Compound & Space group & Case & Functional & Remark & Orientationally averaged effective hole mass (harmonic average) [m₀] & experiment \\
\hline
orthorhombic H$_2$TeO$_4$ & No. 19 & -2.25% biaxial strain in the (001) plane & r2SCAN+D3(BJ) & doubtful & 5.465 & - \\
monoclinic ordered AlP$_{0.8}$Sb$_{0.1}$As$_{0.1}$ & No. 6 & on the lattice of Ga10P8SbAs & PBE+D3 & - & 0.319 & - \\
hexagonal CrSi$_2$ & No. 181 & +2.4% uniaxial strain along [0001] & revPBE & - & 1.142 & unstrained CrSi2 (C40, P6222): hole mass = 5 m_e (density-of-states, approximate) \\
cubic Pb$_2$SnTiO$_6$ & No. 225 & - & PBEsol+U & - & 0.786 & - \\
orthorhombic ordered Ge$_{0.2}$Si$_{0.8}$ & No. 74 & on the lattice of SnSi4 & DFT-PBE & - & 0.148 & - \\
monoclinic RbTlBi$_2$O$_4$ & No. 5 & +1% uniaxial strain along [100] & DFT-PBE & doubtful & 1.932 & - \\
rhombohedral B$_6$N$_5$As & No. 155 & - & rev-vdW-DF2 & - & 0.422 & - \\
tetragonal LaCuOS & No. 129 & - & DFT (r2SCAN) & - & 0.899 & - \\
BaSrTiSnO6 & P42/mmc & - & DFT-PBE & doubtful & 1.109 & - \\
YBiGaN3 & No. 156 & - & DFT (r2SCAN) & - & 0.333 & - \\
rhombohedral ordered InGa$_{0.5}$Al$_{0.5}$O$_3$ & No. 146 & - & DFT (r2SCAN) & doubtful & 1.901 & - \\
GaAl3O6 & Cm & +2% uniaxial strain along [100] & WC & - & 4.359 & - \\
orthorhombic ordered CdSe$_{0.5}$S$_{0.25}$Te$_{0.25}$ & No. 25 & - & DFT (r2SCAN) & doubtful & 0.257 & - \\
tetragonal Na$_2$PtH$_4$ & No. 139 & - & DFT-PBE & - & 2.181 & - \\
orthorhombic ordered Ge$_{0.5}$Si$_{0.5}$O$_2$ & No. 31 & - & DFT (LDA) & - & 1.317 & - \\
tetragonal MgGe$_2$O$_3$ & No. 99 & - & DFT (LDA) & - & 1.181 & - \\